Computed values

We ran r2SCAN-D4//PBE0-D3(BJ) on the gas-phase reaction Cu(hfac)(vtms) → Cu(vtms) + hfac (hfac: hexafluoroacetylacetonate, vtms: vinyltrimethylsilane, SiC5H12) (remark: not checked against measurements) and found that its heat of reaction, ΔH, at 298 K is 508.2 kJ mol⁻¹.
When an O atom (bonded to 2 In and 2 Zn at 2.00 to 2.35 Å) in amorphous InGaZnO4 of low density (5.53 g/cm³) (defect-free, quenched sample 1) is calculated with LAK on r2SCAN geometries (remark: such values missed their lab check; a learned potential made the glass; the sign means little, as η is near 1), the ¹⁷O quadrupole coupling constant (C_Q) is -2.00 MHz.
We ran HISS on a Mo_i center in m-HfO2 (total magnetic moment 1 μB for q = +3 and 2 μB for q = +2, metastable configuration at q = +3) (remark: the host also self-traps holes; such values missed their lab check) and found that its vertical luminescence energy for valence-band hole capture, initial defect charge +2 is 2.05 eV and its vertical photoionisation energy for hole release from charge state +3 is 4.11 eV.
We ran collision-limit rate theory on ωB97M-V//ωB97X-D3(BJ) on the bimolecular gas-phase exchange TaF5 + Zn(C2H5)2 → Ta(C2H5)F4 + Zn(C2H5)F (remark: not checked against measurements; no saddle was found, and the real rate may be far lower) and found that its log10 P_rxn per collision (upper limit, 100 °C, high-P limit) is -5.6, its log10 P_rxn per collision (upper limit, 200 °C, high-P limit) is -4.3, its log10 P_rxn per collision (upper limit, 300 °C, high-P limit) is -3.4 and its log10 P_rxn per collision (upper limit, 400 °C, high-P limit) is -2.8.
When the isolated neutral Zr–Cd diatomic system (lowest-energy electronic solution found, head-on encounter, energy as E_CM) is calculated with scalar-relativistic CCSD(T) (remark: not checked against measurements), the minimum interatomic separation R_min in a collision at 1 eV is 2.392 Å, the minimum interatomic separation R_min in a collision at 3 eV is 2.129 Å, the minimum interatomic separation R_min in a collision at 10 eV is 1.803 Å, the minimum interatomic separation R_min in a collision at 30 eV is 1.497 Å, the minimum interatomic separation R_min in a collision at 100 eV is 1.181 Å and the minimum interatomic separation R_min in a collision at 300 eV is 0.929 Å.
We ran harmonic transition-state theory on rev-vdW-DF2 on the bond scission of adsorbed SiBr2N(CH3)2 that gives N(CH3)2* and SiBr2* on the Si-terminated (10-12) surface of TaSi2 (remark: this method missed its lab check on barriers) and found that its lg(k_fwd/s⁻¹) at 200 °C is 5.6, its lg(k_fwd/s⁻¹) at 300 °C is 7.0, its lg(k_fwd/s⁻¹) at 400 °C is 7.9 and its log10 of the backward rate constant in site⁻¹ s⁻¹ at 300 °C and unit coverages is 8.5.
When the reaction Si-F + HF → Si-F + HF of one molecule with one Si-F bond in fluorosilicate glass (SiOF) with 7% F (modelled as Si36F8O68) (at one 1.59 Å bond picked for a low product, with the attacked Si bonded to 1 F and 3 O, and the leaving F to 1 Si, in the product) is calculated with r2SCAN+rVV10 (remark: the glass is a bond-switching model), the separation between the Si under attack and the incoming molecule's F is 1.59 Å.
When HfCl4 adsorbed on a full inhibitor layer of bis(dimethylamino)dimethylsilane (bound by SiMe2(NMe2)2 → SiC6H17N2* + ½ H2; 1.2 per nm²) on bare Pt(111) surface (1.67 nm² supercell) is calculated with transition-state theory on r2SCAN+rVV10 (remark: not checked against measurements; with estimated vibrations), the Arrhenius E_a for molecular desorption at 250 °C is 2.77 eV, the log10 of the attempt frequency for molecular desorption in s⁻¹ at 250 °C is 17.2, the lg(k_des/s⁻¹), molecular desorption, T = 150 °C is -15.8, the lg(k_des/s⁻¹), molecular desorption, T = 250 °C is -9.5 and the lg(k_des/s⁻¹), molecular desorption, T = 350 °C is -5.2.